N2 Pb1 Th2 in I4/mmm; r²SCAN; average volume per atom 24.1 Å³/atom
orthorhombic dimanganese boride in Fddd; r²SCAN; main component Vzz of the EFG tensor at B 0.92 ×10²¹ V/m²; quadrupole asymmetry parameter for boron 0.40; B NQCC (absolute value) 0.900 MHz; highest B NQR frequency 0.462 MHz
Si1 Y1 Zn1 in P63/mmc; r²SCAN; average volume of yttrium atoms by Bader partitioning 16.1 Å^3; average volume of zinc atoms by Bader partitioning 18.6 Å^3; average volume of silicon atoms by Bader partitioning 23.9 Å^3
NaZn2InTe4 in I-42m; r2SCAN+rVV10; effective mass of conduction electrons within the a–b plane 0.15 m_0; electron effective mass along [001] 0.16 m_0